Calculated properties

| Compound | System | Theory | Remark | Diffusion energy barrier [eV] |
|---|---|---|---|---|
| added carbon atom in amorphous Ti<sub>35</sub>Al<sub>15</sub>N<sub>50</sub> | average over simulation cells, zero-point energy not included | RPBE on rescaled r²SCAN geometries | not checked against measurements; the glass itself settled at a saddle, which makes this unsure; a most stable site has a host atom moved to another place, and a lower one may have been missed; a site's energy may be too low, if the glass itself settled; an unconverged hop may be higher; the glass itself settled at a site, which makes this unsure; for H in metallic glasses such barriers are mostly above the measured ones; a learned potential made the glass | 3.10 |
| added fluorine atom in amorphous WSi<sub>2</sub> | in one simulation cell, at the highest saddle point of the most favorable long-range diffusion path, 1.69, 2.31 and 2.60 Å from neighboring Si atoms, excluding zero-point energy | RPBE on rescaled r²SCAN geometries | not checked against measurements; a most stable site has a host atom moved to another place, and a lower one may have been missed; an unconverged hop may be higher; for H in metallic glasses such barriers are mostly above the measured ones; a learned potential made the glass | 2.69 |
| an extra Ar atom in amorphous MoN | mean over cells, without zero-point energy | PBEsol on rescaled r²SCAN geometries | not checked against measurements; the glass itself settled at a site, which makes this unsure; a saddle's energy may be too low, if the glass itself settled; a most stable site has a host atom moved to another place, and a lower one may have been missed; leaves out a cell with no converged saddle; for H in metallic glasses such barriers are mostly above the measured ones; a learned potential made the glass | 4.87 |
| added bromine atom in amorphous TaN | in one cell, at the highest saddle of the easiest endless path, with nearby atoms Ta 2.48, N 2.55, Ta 2.56, Ta 2.68, Ta 2.77, Ta 2.79, Ta 2.79, Ta 3.07 Å away, without zero-point energy | r²SCAN | not checked against measurements; a cell of the glass isn't fully settled; the settled glass's own saddles weren't calculated, which makes the barrier unsure; a most stable site has a host atom moved to another place, and a lower one may have been missed; for H in metallic glasses such barriers are mostly above the measured ones; a learned potential made the glass | 4.18 |
| an extra N atom in amorphous Ta75Si25 | mean over cells, without zero-point energy | RPBE on rescaled r²SCAN geometries | not checked against measurements; the glass itself settled at a site, which makes this unsure; a most stable site has a host atom moved to another place, and a lower one may have been missed; for H in metallic glasses such barriers are mostly above the measured ones; a learned potential made the glass | 2.35 |
| added boron atom in amorphous Ti<sub>35</sub>Si<sub>22</sub>N<sub>43</sub> | in one cell, at the highest saddle of the easiest endless path, with nearby atoms N 1.90, Si 1.96, Ti 2.03, Si 2.09, Ti 2.16, Ti 2.24 Å away, without zero-point energy | r²SCAN | not checked against measurements; a most stable site has a host atom moved to another place, and a lower one may have been missed; for H in metallic glasses such barriers are mostly above the measured ones; a learned potential made the glass | 2.51 |
| added argon atom in amorphous Ti<sub>37</sub>Al<sub>27</sub>C<sub>36</sub> | in one cell, at the highest saddle of the easiest endless path, with nearby atoms Ti 2.30, C 2.48, Al 2.56, Ti 2.63 Å away, without zero-point energy | PBEsol on rescaled r²SCAN geometries | not checked against measurements; a site's energy may be too low, if the glass itself settled; a saddle's energy may be too low, if the glass itself settled; a most stable site has a host atom moved to another place, and a lower one may have been missed; an unconverged hop may be higher; for H in metallic glasses such barriers are mostly above the measured ones; a learned potential made the glass | 3.11 |
| an extra Br atom in amorphous Ru50Ta50 | in one cell, at the highest saddle of the easiest endless path, with nearby atoms Ru 2.33, Ta 2.39, Ta 2.50, Ru 2.61, Ru 2.71, Ta 2.74, Ta 2.77, Ta 2.85 Å away, without zero-point energy | PBEsol on rescaled r²SCAN geometries | not checked against measurements; a most stable site has a host atom moved to another place, and a lower one may have been missed; the chain of hops may not join up in DFT; for H in metallic glasses such barriers are mostly above the measured ones; a learned potential made the glass | 2.30 |